Q: What does r²SCAN+U give for CoMgFrF6 (Imma)?
A: The mean Bader basin volume (Fr) is 39.7 Å³, the mean Bader basin volume (Mg) is 4.4 Å³, the mean Bader basin volume (Co) is 7.1 Å³ and the mean Bader basin volume (F) is 14.4 Å³.

Q: What does r2SCAN give for RuOF (P42/m)?
A: The mean Bader basin volume (Ru) is 12.3 Å³, the mean Bader basin volume (O) is 10.6 Å³ and the mean Bader basin volume (F) is 11.6 Å³.

Q: What does r2SCAN give for Ti3Ge (Pmmn)?
A: The mean Bader basin volume (Ti) is 13.5 Å³ and the mean Bader basin volume (Ge) is 23.4 Å³.

Task: estimate the r2SCAN result for Co2K3H9 (P6_3/mmc).
Answer: mean Bader basin volume (K) 21.3 Å³, mean Bader basin volume (Co) 11.8 Å³ and mean Bader basin volume (H) 10.2 Å³

Q: What does r2SCAN give for WC-type VN (P-6m2)?
A: The mean Bader basin volume (V) is 7.8 Å³ and the mean Bader basin volume (N) is 9.1 Å³.

Q: What does r2SCAN give for CrSc2C2 (C2/m)?
A: The mean Bader basin volume (Sc) is 10.6 Å³, the mean Bader basin volume (Cr) is 15.7 Å³ and the mean Bader basin volume (C) is 15.4 Å³.

Task: estimate the r²SCAN+rVV10 result for CeLaRb2Se4 (P2/m).
Answer: mean Bader basin volume (Rb) 29.1 Å³, mean Bader basin volume (La) 22.4 Å³, mean Bader basin volume (Ce) 21.8 Å³ and mean Bader basin volume (Se) 41.0 Å³

Task: estimate the r2SCAN result for AlRuLa (Pnma).
Answer: mean Bader basin volume (La) 21.6 Å³, mean Bader basin volume (Ru) 28.5 Å³ and mean Bader basin volume (Al) 11.9 Å³

Q: What does r2SCAN give for K3ScP2O8 (P-3)?
A: The mean Bader basin volume (K) is 18.4 Å³, the mean Bader basin volume (Sc) is 8.4 Å³, the mean Bader basin volume (P) is 2.8 Å³ and the mean Bader basin volume (O) is 15.8 Å³.

Q: What does r2SCAN give for AlTa3C2 MAX phase?
A: The mean Bader basin volume (Ta) is 13.7 Å³, the mean Bader basin volume (Al) is 16.3 Å³ and the mean Bader basin volume (C) is 11.0 Å³.

Task: estimate the r²SCAN+rVV10 result for Sr2TlRbI6 (R3).
Answer: mean Bader basin volume (Rb) 30.4 Å³, mean Bader basin volume (Tl) 35.3 Å³, mean Bader basin volume (Sr) 20.5 Å³ and mean Bader basin volume (I) 58.1 Å³

Task: estimate the r2SCAN result for LiSnRuO4 (Imma).
Answer: mean Bader basin volume (Li) 3.4 Å³, mean Bader basin volume (Sn) 10.2 Å³, mean Bader basin volume (Ru) 11.8 Å³ and mean Bader basin volume (O) 13.6 Å³